DFT results

Within DFT-r2SCAN, Ca3GaSi3 (Imm2) is found to have a V/N of 22.9 Å³/atom.
ordered Rb₀.₅K₀.₅Se₀.₅S₀.₅ (P3m1, trigonal) was studied in r2SCAN+rVV10, where its V/N equals 33.9 Å³/atom.
Ba₆Sb₂AsN (P2₁/c, monoclinic) was studied in r2SCAN+rVV10, where its V/N equals 38.2 Å³/atom.
K₃Tl₂CaO₆ (C2/m, monoclinic) was studied in DFT-r2SCAN, where its V/N equals 15.8 Å³/atom.
Cu₂Ti₃Nb(PO₄)₆ (R3, rhombohedral) was studied in r2SCAN+U, where its V/N equals 12.6 Å³/atom.
FeRhPd₆ (P4/mmm, tetragonal) was studied in DFT-r2SCAN, where its V/N equals 14.6 Å³/atom.
Ta₅Nb₄Fe (P4/mmm, tetragonal) was studied in DFT-r2SCAN, where its V/N equals 17.3 Å³/atom.
Within DFT-r2SCAN, Zr₂AuO (Cmcm, orthorhombic) is found to have a V/N of 16.0 Å³/atom.
Within DFT-r2SCAN, Pt₃Au₅ (Cmmm, orthorhombic) is found to have a V/N of 16.6 Å³/atom.
Rb₂Pr₂PaSe₆ (C2/m, monoclinic) was studied in r2SCAN+rVV10, where its V/N equals 34.9 Å³/atom.
Within DFT-r2SCAN, Cu₂GeS₃ (Fdd2, orthorhombic) is found to have a V/N of 18.3 Å³/atom.
Within r2SCAN+rVV10, Sb₂PoSe₂ (R3m, rhombohedral) is found to have a V/N of 29.4 Å³/atom.
TiVS₂ (Pmma, orthorhombic) was studied in DFT-r2SCAN, where its V/N equals 15.8 Å³/atom.
KPbPSe₄ (P2₁/m, monoclinic) was studied in r2SCAN+rVV10, where its V/N equals 28.6 Å³/atom.
Within DFT-r2SCAN, Sc₂Cu₂Ga (Immm, orthorhombic) is found to have a V/N of 16.8 Å³/atom.
CaNi₂RhGa₄ (R3̄m, rhombohedral) was studied in DFT-r2SCAN, where its V/N equals 16.3 Å³/atom.
Within DFT-r2SCAN, Ta2NbMo2 (C2/m) is found to have a V/N of 17.0 Å³/atom.
Within DFT-r2SCAN, ordered Hf₀.₃₇₅Zr₀.₆₂₅N (R3̄m, rhombohedral) is found to have a V/N of 11.9 Å³/atom.
Within DFT-r2SCAN, Mg₄Ir (I4/m, tetragonal) is found to have a V/N of 17.8 Å³/atom.
Within DFT-r2SCAN, ordered NaSe₀.₇₅S₀.₂₅ (P3m1, trigonal) is found to have a V/N of 24.4 Å³/atom.
Na₂FeTcF₈ (Cmmm, orthorhombic) was studied in r2SCAN+U, where its V/N equals 13.6 Å³/atom.
Ba₃Ag₃Ga (C2/m, monoclinic) was studied in DFT-r2SCAN, where its V/N equals 33.0 Å³/atom.
Within r2SCAN+rVV10, La₂MgNiBi (P4/mmm, tetragonal) is found to have a V/N of 27.6 Å³/atom.
Within DFT-r2SCAN, MoCr2 (Fd-3m) is found to have a V/N of 12.9 Å³/atom.